First-principles data

r2SCAN+rVV10 gives cubic La3Pd3Te4 in I-43d, no. 220 a shortest Pd–Te bond length of 2.80 Å and a shortest La–Pd bond length of 3.07 Å. r2SCAN meta-GGA gives CmIrH6 in R-3m a m* of holes parallel to the (001) plane of 0.53 m0 and a c-axis hole effective mass of 0.40 m0. r2SCAN meta-GGA predicts that orthorhombic SrPd6Cu6 in Immm, no. 71 has a width of the energy range where the principal components of Re ε differ in sign of 0.00 eV and a mean imaginary dielectric constant ε₂ due to interband transitions at wavelengths of 800 to 2500 nm of 30. r2SCAN meta-GGA predicts that Sc2GaAl3 in Pmm2 has an Al 3p orbital occupancy per atom of 2.3 and a centre of gravity of the occupied Al 3p states with respect to the Fermi energy of -3.31 eV. r2SCAN meta-GGA gives Ba2AgBiO6 in C2/m an elastic stiffness constant C44 of 35.7 GPa, an elastic stiffness constant C55 of 18.1 GPa, an elastic stiffness constant C66 of 20.2 GPa, an elastic stiffness constant C15 of -21.4 GPa, an elastic stiffness constant C25 of -12.0 GPa and an elastic stiffness constant C35 of -31.7 GPa. r2SCAN meta-GGA predicts that tetragonal YNiRhGe2 in P4/nmm, no. 129 has an electronic DOS at the Fermi energy of 0.33 per eV per atom. r2SCAN meta-GGA predicts that Hf2MoCo in P4/mmm has a bare Drude plasma energy of 4.67 eV, a minimum Drude plasma frequency over polarization directions of 3.40 eV, a lowest plasmon energy ħω_pl of 12.97 eV, a solar energy absorption of an opaque layer of 41 %, a luminous transmittance T_lum for a 10 nm thin film of 25 % and a width of the energy range where the principal components of Re ε differ in sign of 0.00 eV. r2SCAN meta-GGA predicts that rhombohedral BaNiCuGe in R3m, no. 160 has a maximum ρλ over the transport axes of 85.5 ×10⁻¹⁶ Ω m².